{"formula": "MgYSn2", "sg": "I4/mmm", "case": "(100) surface, 4.5 Å film", "xc": "r²SCAN", "mean nearest-neighbor separation [Å]": 3.134, "film thickness measured between the outermost atomic centers [Å]": 2.499, "shortest interatomic distance [Å]": 3.087}
{"formula": "Ag2HgBr4", "sg": "I-42m", "case": "(101) surface plane, 5.4 Å slab", "xc": "r²SCAN", "mean nearest-neighbor separation [Å]": 2.544, "film thickness measured between the outermost atomic centers [Å]": 4.232, "shortest interatomic distance [Å]": 2.501}
{"formula": "CuSn2As3", "sg": "Cc", "case": "(010) surface plane, 18.7 Å slab", "xc": "r²SCAN", "mean nearest-neighbor separation [Å]": 2.448, "film thickness measured between the outermost atomic centers [Å]": 17.09, "shortest interatomic distance [Å]": 2.341}
{"formula": "LaTaSi3", "case": "film, in (11-20) orientation,, thickness ≈ 9 Å, indices referred to the ordered cell, Sn substituted for the outermost Si", "xc": "PBEsol", "mean nearest-neighbor separation [Å]": 2.630, "thickness between the outermost atoms [Å]": 9.538, "distance from a substituent to the closest unsubstituted atom of the slab [Å]": 2.764}
{"formula": "AuAsO4", "sg": "I-4", "case": "(100) surface plane, 15.1 Å slab", "xc": "HSE06", "mean nearest-neighbor separation [Å]": 1.744, "film thickness measured between the outermost atomic centers [Å]": 13.93, "shortest interatomic distance [Å]": 1.687}
{"formula": "AgCu3", "case": "(110) film, about 8 Å thick ({100} on the underlying cubic axes), with In for the outermost Ag", "xc": "PBEsol", "mean nearest-neighbor separation [Å]": 2.500, "thickness between the outermost atoms [Å]": 6.355, "distance from a substituent to the closest unsubstituted atom of the slab [Å]": 2.766}
{"formula": "MoCr8", "case": "(101) film, about 8 Å thick ({310} on the underlying cubic axes), with Fe for the outermost Cr", "xc": "PBEsol", "mean nearest-neighbor separation [Å]": 2.362, "thickness between the outermost atoms [Å]": 6.877, "distance from a substituent to the closest unsubstituted atom of the slab [Å]": 2.261}
{"formula": "HfPd8Al2", "sg": "Immm", "case": "(001) surface plane, 18.2 Å slab", "xc": "r²SCAN", "mean nearest-neighbor separation [Å]": 2.581, "film thickness measured between the outermost atomic centers [Å]": 16.31, "shortest interatomic distance [Å]": 2.486}
{"formula": "Hf2CrSi2", "sg": "P4/mbm", "case": "(100) surface, 6.4 Å film", "xc": "PBEsol", "mean nearest-neighbor separation [Å]": 2.529, "film thickness measured between the outermost atomic centers [Å]": 5.228, "shortest interatomic distance [Å]": 2.424}
{"formula": "Sc5ZrAu4", "sg": "P4/mmm", "case": "(110) surface plane, 9.4 Å slab", "xc": "r²SCAN", "mean nearest-neighbor separation [Å]": 2.833, "film thickness measured between the outermost atomic centers [Å]": 7.465, "shortest interatomic distance [Å]": 2.775}
{"formula": "Ti2Pt3Zn2", "sg": "R-3m", "case": "(10-11) surface plane, 11.2 Å slab", "xc": "r²SCAN", "mean nearest-neighbor separation [Å]": 2.502, "film thickness measured between the outermost atomic centers [Å]": 10.04, "shortest interatomic distance [Å]": 2.394}
{"formula": "SrAuAs", "sg": "I41md", "case": "(110) surface, 7.7 Å film", "xc": "r²SCAN", "mean nearest-neighbor separation [Å]": 2.733, "film thickness measured between the outermost atomic centers [Å]": 6.906, "shortest interatomic distance [Å]": 2.462}